HfV2SiC4 (space group P3m1, no. 156) | r²SCAN+rVV10 | V/N 12.1 Å³ per atom
ZnSiSb2 (space group I-42d) | DFT (PBEsol) | V/N 27.0 Å³ per atom